- argon–platinum neutral-atom pair in isolation, lowest electronic state found: scalar-relativistic r2SCAN highest occupied molecular orbital (HOMO) energy at r = 0.3 Å -3.98 eV, highest occupied molecular orbital (HOMO) energy at r = 0.35 Å -3.79 eV, highest occupied molecular orbital (HOMO) energy at r = 0.4 Å -3.48 eV, highest occupied molecular orbital (HOMO) energy at r = 0.45 Å -3.26 eV, highest occupied molecular orbital (HOMO) energy at r = 0.5 Å -3.09 eV, highest occupied molecular orbital (HOMO) energy at r = 0.6 Å -3.04 eV
- bare Cu(111), Br atom (bonded to Al) of intact adsorbed AlBr3, coverage 1.14 per nm²: r2SCAN on r2SCAN+rVV10 geometries Q_Bader of Br (ground state) -0.76 e, Q_Bader of Br (final state, incl. core-hole charge) -0.04 e, Bader electrons gained by the adsorbate upon core-hole creation (overestimates the charge transfer) 0.68
- reaction ScCl₂(NCO)⁺(g) → ScCl₂(g) + NCO⁺(g): ωB97M-V//ωB97X-D3(BJ) (remark: not checked against measurements; unsure, as CCSD(T) disagrees) ΔE_diss(0 K) 6.18 eV
- CHCCCH* → CHCCC* + H* on Mo(110): rev-vdW-DF2 C-H bond length in the transition state (breaking bond) 1.47 angstrom, absolute value of the transition-state imaginary frequency, frozen slab 1072 cm⁻¹, q_Bader(ads) at the TS -2.16 e, ΔZPE‡ (forward) -0.15 eV
- a-TiO₂ (4.1 OH/nm²), reaction O-[C6H11]* + MoO2Cl2 → O-MoOCl2(O[C6H11])* at a full inhibitor layer of 3-hexyne (bound by hexyne + H* → C6H11*; 2.7 per nm²), less one molecule per cell,, 1.46 nm² cell: optB88-vdW//r2SCAN+rVV10 (remark: not checked against measurements; one patch of a glass that a learned potential made) ΔETS (vs. separated reactants) 0.62 eV, ΔE‡ (from the adsorbed state) 1.61 eV, ΔE_rxn (separated reactants → adsorbed products) -1.15 eV
- a-SiO₂ (4.1 OH/nm²), reaction [CHO2]* + HfCp(NMe2)3 → NMe2* + [CHO2]Hf(C5H5)(NMe2)2 (HfCp(NMe2)3 = (cyclopentadienyl)tris(dimethylamido)hafnium) at a full inhibitor layer of HCOOH (bound by HCOOH + OH* → CHO2* + H2O; 4.1 per nm²), 1.45 nm² cell, gas at 10 Pa: transition-state theory on r2SCAN+rVV10 (remark: not checked against measurements; one patch of a glass that a learned potential made; the slab has a lower form; with estimated vibrations) Arrhenius activation energy of the surface reaction starting from the adsorbed state at 250 °C 1.40 eV, lg(A/s⁻¹) for the forward reaction of the adsorbed reactant, T = 250 °C 9.4, log10 k_fwd (k_fwd in s⁻¹, adsorbed reactant) at 250 °C -4.2, log10 of the reverse rate constant in s⁻¹ at 250 °C 3.1, log10 of the reaction probability per surface collision at 250 °C -18.0
- a-InGaZnO₄ at a low density of 5.24 g/cm³, Zn atom (bonded to 4 O; 3.79 Å from the defect) at an O vacancy holding one H (charge -1; as H on metal; the missing O was bonded to 1 In and 2 Zn; nearest metals In at 1.7 Å, Zn at 1.8 Å, Zn at 1.9 Å, Zn at 2.5 Å and Zn at 3.2 Å): r2SCAN (remark: such values missed their lab check; a learned potential made the glass; metals trap two of the electrons, and in HSE06 such forms are almost never as stable as charge +1) ⁶⁷Zn quadrupole coupling constant (C_Q) -28.2 MHz, quadrupolar asymmetry parameter ηQ 0.87
- a-GaZnO (Ga:Zn = 1:5), Zn atom (bonded to 4 O; 3.80 Å from the defect) at interstitial H (charge -1; as H on metal; nearest metals Zn at 1.6 Å, Zn at 1.7 Å, Zn at 3.2 Å, Zn at 3.2 Å and Zn at 3.2 Å): HSE06 on r2SCAN geometries (remark: such values missed their lab check; a learned potential made the glass; usually not the lowest form at this charge) ⁶⁷Zn quadrupole coupling constant (C_Q) 22.5 MHz